- KCd4SbP2 (space group R-3m): r2SCAN+rVV10 valence-band separation E_v1 − E_v2 0.00 eV
- Ti₂CrNiIr₂Ga₂ (space group P-4m2, No. 115): DFT-r2SCAN logarithmic volume derivative of the magnetic moment 1.89, inverse volume compressibility 197 GPa